Simulation summary

Task: estimate the HSE06 result for Cl on C's site in 4H-SiC (P63mc) (in its lowest form at each charge) (remark: not checked against measurements).
Answer: min eig(Pij), elastic dipole tensor, q = +2, EF − E_VBM = 0 (positive for expansion) 9.3 eV, middle principal elastic dipole moment at charge +2, Fermi level at VBM (sign convention: positive expands the crystal) 18.5 eV and highest principal component of the elastic dipole tensor, P_max (charge state +2, Fermi level at the valence band maximum, positive for expansion of the host) 20.7 eV

Task: estimate the r2SCAN result for layered hexagonal GaN doped with 4.17 cat% B, held flat (εxx = εyy = -2% referred to the wurtzite phase's (0001) plane, one SQS realization, Ga₄₆B₂N₄₈) (remark: not checked against measurements).
Answer: total energy relative to the wurtzite-structure film 604.3 meV per formula unit

Task: estimate the HSE06 result for an In vacancy in c-indium oxide (charge -2, spin 1/2, on the In site with 6 O at a mean 2.19 Å, about C1 symmetry, nucleus: O with 3 In at 2.09 to 2.15 Å, 3.04 Å from the atom with the most spin) (remark: this charge is never the stable one).
Answer: oxygen-17 hyperfine interaction tensor eigenvalue closest to zero -2.55 MHz, oxygen-17 hyperfine interaction tensor eigenvalue with the middle absolute value -2.60 MHz, ¹⁷O principal hyperfine coupling constant (largest in magnitude) -24.7 MHz and core-polarization contribution to the ¹⁷O isotropic hyperfine coupling constant 6.28 MHz

Task: estimate the r2SCAN result for an O atom (bonded to 1 In and 2 Ga; 3.20 Å from the defect) at an O vacancy (charge +2; the missing O was bonded to 3 In; nearest metals In at 1.9 Å, In at 2.3 Å, In at 2.3 Å, Ga at 3.0 Å and Ga at 3.5 Å) in a-InGaZnO₄ cooled at a rate of 3 × 10¹² K/s (remark: such values missed their lab check; a learned potential made the glass).
Answer: ¹⁷O C_Q 5.12 MHz and asymmetry parameter η of the electric field gradient tensor 0.41